Formula & Symmetry & System & Method & Nearest-neighbour distance of Si in the bulk, charge state +1 [angstrom] & Löwdin charge of Si in the bulk, charge state +1 [e] \\
\hline
GaSb & F-43m & Si on Ga's site at the Sb core of the 30° Shockley partial, Burgers vector 1/6⟨112⟩, line along ⟨110⟩, glide plane (111), core structure: glide set, with its core atoms paired along the line, one defect per 17.3 Å of line & r2SCAN & 2.63 & 0.02 \\